First-principles data

crystal & symmetry & functional & DOS near E$_{F}$ (about ±0.2 eV) [states/eV per atom] \\
\hline
Ni$_{2}$PtSi$_{4}$Ti & Pm, No. 6 & WC & 0.580 \\